Calculated properties

[r2SCAN ΔSCF] cubic yttrium sesquioxide (No. 206), pair made of an Al-for-Y substitution and an O vacancy, charge 0, on the Y site with 6 O at 2.25 to 2.33 Å, atom: O with 1 Al at 1.84 Å and 3 Y at 2.31 to 2.42 Å, 1.8 Å from the defect (remark: such values missed their lab check): binding-energy shift of the O 1s photoemission peak from its position in the defect-free material = 0.17 eV, initial-state contribution to the O 1s core-level shift relative to the perfect crystal = 0.17 eV, screening contribution to the O 1s binding-energy shift with respect to the pristine crystal = 0.00 eV
[DFT-r2SCAN] tungsten silicide (No. 139), vacancy-mediated Ir diffusion, on W's site, paired with a vacancy of W: Q_B(Ir, TS) from Bader charge analysis = -1.56 e, Ir magnetic moment at the saddle point = 0 μ_B, V_rel (saddle point) = 9.4 Å^3, shortest Ir–Si separation in the transition-state geometry = 2.46 Å, shortest Ir–W separation in the transition-state geometry = 2.98 Å
[HSE06 ΔSCF on r2SCAN geometries] baddeleyite (zirconium(IV) oxide), pair made of a Si-for-Zr substitution and an Y-for-Zr substitution, charge -1, atom: O with 1 Si at 1.64 Å, 1 Zr at 2.25 Å and 1 Y at 2.35 Å, 1.6 Å from the defect (remark: such values missed their lab check): O 1s BE shift referenced to the same crystallographic site in the pristine host = 0.50 eV, O 1s core-level binding energy shift relative to the average over O sites in the perfect crystal = 0.25 eV
[RPBE//rev-vdW-DF2] elementary reaction TiF4(ads) + SiH3(ads) → TiF3(ads) + SiH3F(ads) on the Si/Ti-terminated (131) surface of C54-TiSi2 in the a < b < c setting (remark: this method puts whole depositions too far uphill): reaction energy E_rxn, non-interacting separate adsorbates = 0.17 eV
[LAK on r2SCAN geometries] zinc-blende SiC (3C, F-43m) with 3.12% Pb substitution on the Si sublattice (1.5×10²¹ dopants/cm³), neutral dopants on a regular lattice, r2SCAN cell of the dopant-free crystal, SOC off (remark: not checked against measurements): ΔE_VBM (doped minus undoped, host cores aligned) = 0.077 eV, remaining spectral weight at the top of the valence band = 83 %, Pb-projected weight of the valence-band edge = 5.3 %, change in CBM energy due to doping, with the host atom cores as reference = 0.054 eV, unfolded spectral weight of the conduction band minimum = 96 %, fraction of the conduction band edge state on lead = 3.1 %
[rev-vdW-DF2] Rh(hfac)(CO)2* → Rh(CF3C(O)CC(CF3)O)(CO)2* + H* on Rh(111) with 10.2 Si atoms nm⁻² preadsorbed, 1.57 nm² cell, hfac: hexafluoroacetylacetonate (remark: this method missed its lab check on clean surfaces' barriers; the barrier may be too high, as the path starts above the reactants' lowest state; the surface itself rearranges): E_TS − E(gas-phase reactant) = -2.27 eV
[r2SCAN+rVV10] α-cristobalite SiO2(101) with 4.9 single silanols per nm², band of the symmetric Hf-O stretch of O bonded to two Hf (mixed with the symmetric Hf-O stretch of OH bonded to two Hf; one mode per cell) at the reacting site after the step Hf-O-H* + HfCl4 → Hf-O-HfCl3* + HCl (earlier: HfCl4 binds at O-H and loses Cl as HCl, then H2O replaces the grafted group's Cl with OH, releasing HCl (three times)), 1.6 nm² cell (remark: not checked against measurements; the product may have lower forms; less sure, as it couples to atoms that were held): IR intensity per cell with the field normal to the surface = 13 km/mol
[ωB97M-V//ωB97X-D3(BJ)] gas-phase ligand exchange Ir(CH2CHCHCH2)Cp + Al(CH3)3 → Ir(CH2CHCHCH2)(CH3) + Al(CH3)2Cp (remark: not checked against measurements): enthalpy change at 298 K from the separated reactants to the singlet activated complex of step 2 of 2 = 85.0 kJ/mol
[a mean-field microkinetic model on optB88-vdW//rev-vdW-DF2 (worse than guessing on published processes)] thermal ALD of NiSi on Ni/Si-terminated NiSi(010) (axes b < a < c) from Ni(EtCp)2, then SiH3Cl, doses: 10 Pa for 2 s then 100 Pa for 10 s, with 5 s purges (remark: this model missed its lab check; growth from the precursor alone may be false; the model has no sink for the precursor's carbon, so any that stays limits growth; unlimited, CVD-like growth from an endless supply of gas, off the film's composition, with solid C favoured; the precursor alone deposits more if its residues can form a compound): net Ni loading per cycle at T = 400 °C = 1.8 atoms/nm², net Si loading per cycle at T = 400 °C = 3.6 atoms/nm²
[HISS + transition-state theory with r2SCAN prefactors] interstitial H in amorphous In-Mg-O with an In/Mg atomic ratio of 5/1, 145-atom sample no. 3 (remark: a learned potential made the glass; the activation energy is too high, to judge by measurements on In-Ga-Zn oxides): log₁₀(D / cm² s⁻¹) in charge state +1 at 100 °C = -20.7, log₁₀(D / cm² s⁻¹) in charge state +1 at 200 °C = -16.6, log₁₀(D / cm² s⁻¹) in charge state +1 at 300 °C = -13.9, log₁₀(D / cm² s⁻¹) in charge state +1 at 400 °C = -11.9
[PBE0-D3(BJ)/SMD//B3LYP-D4] the aqueous cleavage of the Si-Ge bond of SiH2-Ge on an edge of a ten-atom cage cut from silicon and capped with H, as on a (100) face, with Si elsewhere (a cluster model of SiGe) by OH⁻, 3 further explicit waters, etchant at 1 mol/L, direct path with no adduct (remark: this method missed its lab check; the change with temperature is unreliable; ωB97M-V's barriers for Ge and SiGe are far above those from measured etch rates): log10 of the per-bond transition state theory rate in s⁻¹ at 80 °C in 1 M etchant = 3.6
[PBEsol on HSE06 geometries] baddeleyite-type hafnium(IV) oxide, pair made of an Al-for-Hf substitution and a Zr-for-Hf substitution, charge 0, spin 1/2, about C1 symmetry, nucleus: O with 3 Hf at 2.02 to 2.16 Å, 2.93 Å from the atom with the most spin (remark: a lower, rearranged state exists): ¹⁷O Fermi contact term = -2.49 MHz, uniaxial hyperfine constant b of the oxygen-17 nucleus (A∥ = a + 2b) = -6.40 MHz, eQV_zz/h at the ¹⁷O nucleus = -0.92 MHz, spin density integrated over the atom's Voronoi cell = 0.040 electrons
[rev-vdW-DF2] NH3 adsorbed on Ir(100) (remark: this method missed its lab check on binding energies): harmonic free energy of adsorption at 10 Pa and 200 °C = -0.25 eV, harmonic free energy of adsorption at 10 Pa and 300 °C = -0.03 eV, harmonic free energy of adsorption at 10 Pa and 400 °C = 0.18 eV
[DD-RSH-CAM] silicon carbodiimide nitride (No. 41), Au-for-C substitution: ZPL position for hole capture by a center of charge -2 = 4.21 eV, relaxation energy E_rel (hole capture, initial charge -2) = 1.09 eV, avg. phonon energy (h⁺ capture at q = -2) = 84 meV, classical barrier for nonradiative hole capture in charge state -2 = 2.23 eV, luminescence band maximum for radiative capture of a hole by the defect with charge -2 = 3.12 eV, PL FWHM (300 K, hole capture, initial charge -2) = 0.74 eV
[DFT-r2SCAN] amorphous oxide of Ga and Zn in the atomic ratio 1:2, O atom (bonded to 1 Ga and 2 Zn; 3.24 Å from the defect) at an O vacancy holding one H (charge -1; as H on metal; the missing O was bonded to 1 Ga and 2 Zn; nearest metals Zn at 1.3 Å, Zn at 2.0 Å, Ga at 2.7 Å, Ga at 3.2 Å and Ga at 3.4 Å) (remark: not checked against measurements; a learned potential made the glass; metals trap two of the electrons, and in HSE06 such forms are almost never as stable as charge +1; without the cell's charged background, about 0.2 eV higher per unit of positive charge; with the core hole its sign may differ): O 1s binding energy shift in the initial-state approximation, relative to the O mean in the pristine film = 0.06 eV, defect-induced initial-state shift in the O 1s binding energy of the same atom = -0.04 eV
[DFT-HSE06] zinc-blende boron nitride, pair made of a Mg-for-B substitution and a N vacancy, charge -1, spin 1/2, about Cs symmetry, nucleus: N with 4 B at 1.54 to 1.58 Å, 1.54 Å from the atom with the most spin, mean of 2 alike: isotropic hyperfine parameter A_iso of ¹⁴N = 6.54 MHz, dipolar hyperfine coupling T of ¹⁴N (A∥ = A_iso + 2T) = 1.77 MHz, ¹⁴N quadrupole coupling constant e²qQ/h = 0.19 MHz, nuclear quadrupole coupling asymmetry η = 0.51, spin density integrated over the atom's Voronoi cell = 0.029 electrons, PAW-sphere s spin population of the atom = 0.002 electrons